We ran r2SCAN on ordered Sr1.5Ca0.5SnO4 (Amm2) (remark: doubtful) and found that its reciprocal of the direction-averaged inverse hole effective mass is 1.374 mₑ.